Q: What does r²SCAN give for TiCo<sub>2</sub>Au (space group P4/mmm)?
A: The abs. cross section per particle volume (small sphere in water, 400–700 nm) is 8.0 μm²/μm³ and the abs. cross section per particle volume (small sphere in water, 700–1350 nm) is 1.9 μm²/μm³.

Task: estimate the r²SCAN result for PdPt2AgB (space group P4/mmm).
Answer: abs. cross section per particle volume (small sphere in water, 400–700 nm) 19 μm²/μm³ and abs. cross section per particle volume (small sphere in water, 700–1350 nm) 3.1 μm²/μm³

Q: What does r²SCAN give for Ba<sub>2</sub>LaAg<sub>2</sub>TaO<sub>8</sub> (space group P4/mmm)?
A: The abs. cross section per particle volume (small sphere in water, 400–700 nm) is 7.1 μm²/μm³ and the abs. cross section per particle volume (small sphere in water, 700–1350 nm) is 22 μm²/μm³.

Task: estimate the r²SCAN result for monoclinic ScTaIr2 (space group Pm).
Answer: abs. cross section per particle volume (small sphere in water, 400–700 nm) 12 μm²/μm³ and abs. cross section per particle volume (small sphere in water, 700–1350 nm) 4.2 μm²/μm³

Q: What does r²SCAN give for CaMnCuC (space group P4/nmm)?
A: The abs. cross section per particle volume (small sphere in water, 400–700 nm) is 22 μm²/μm³ and the abs. cross section per particle volume (small sphere in water, 700–1350 nm) is 6.9 μm²/μm³.

Q: What does r²SCAN give for TaNbBeB (space group Amm2)?
A: The abs. cross section per particle volume (small sphere in water, 400–700 nm) is 13 μm²/μm³ and the abs. cross section per particle volume (small sphere in water, 700–1350 nm) is 6.0 μm²/μm³.

Task: estimate the r²SCAN result for Hf4Rh5Ir (space group C2/m).
Answer: abs. cross section per particle volume (small sphere in water, 400–700 nm) 12 μm²/μm³ and abs. cross section per particle volume (small sphere in water, 700–1350 nm) 4.5 μm²/μm³

Q: What does r²SCAN give for Hf<sub>2</sub>Ir<sub>6</sub>B (space group Fm-3m)?
A: The abs. cross section per particle volume (small sphere in water, 400–700 nm) is 6.9 μm²/μm³ and the abs. cross section per particle volume (small sphere in water, 700–1350 nm) is 4.8 μm²/μm³.

Q: What does r²SCAN give for Ca3CuAu6Ge4 (space group Imm2)?
A: The abs. cross section per particle volume (small sphere in water, 400–700 nm) is 16 μm²/μm³ and the abs. cross section per particle volume (small sphere in water, 700–1350 nm) is 5.3 μm²/μm³.

Task: estimate the r²SCAN result for Na<sub>3</sub>Ba(O<sub>2</sub>)<sub>4</sub> (space group I4/mmm).
Answer: abs. cross section per particle volume (small sphere in water, 400–700 nm) 0.26 μm²/μm³ and abs. cross section per particle volume (small sphere in water, 700–1350 nm) 31 μm²/μm³

Task: estimate the r²SCAN result for Mn<sub>3</sub>FeN<sub>4</sub> (space group I-42m).
Answer: abs. cross section per particle volume (small sphere in water, 400–700 nm) 17 μm²/μm³ and abs. cross section per particle volume (small sphere in water, 700–1350 nm) 7.1 μm²/μm³

Task: estimate the r2SCAN+rVV10 result for YbGa<sub>2</sub>Se<sub>4</sub> (space group Cccm).
Answer: abs. cross section per particle volume (small sphere in water, 400–700 nm) 1.6 μm²/μm³ and abs. cross section per particle volume (small sphere in water, 700–1350 nm) 1.8 μm²/μm³

Task: estimate the r²SCAN result for NiCu<sub>3</sub>Ga (space group Cmcm).
Answer: abs. cross section per particle volume (small sphere in water, 400–700 nm) 19 μm²/μm³ and abs. cross section per particle volume (small sphere in water, 700–1350 nm) 4.3 μm²/μm³

Q: What does r2SCAN+rVV10 give for Sn2SeS (space group R-3m)?
A: The abs. cross section per particle volume (small sphere in water, 400–700 nm) is 8.1 μm²/μm³ and the abs. cross section per particle volume (small sphere in water, 700–1350 nm) is 2.3 μm²/μm³.

Task: estimate the r²SCAN result for Pd8Ga2Te (space group Immm).
Answer: abs. cross section per particle volume (small sphere in water, 400–700 nm) 20 μm²/μm³ and abs. cross section per particle volume (small sphere in water, 700–1350 nm) 4.9 μm²/μm³

Q: What does r²SCAN give for Y<sub>2</sub>ScPt<sub>7</sub>P<sub>3</sub> (space group I-4m2)?
A: The abs. cross section per particle volume (small sphere in water, 400–700 nm) is 14 μm²/μm³ and the abs. cross section per particle volume (small sphere in water, 700–1350 nm) is 4.7 μm²/μm³.